Calculated properties

[LDA] ordered AlSe0.75S0.25 [P3m1] (remark: doubtful: it includes the strain energy of another functional's geometry): formation energy from the elements = -0.8 eV atom⁻¹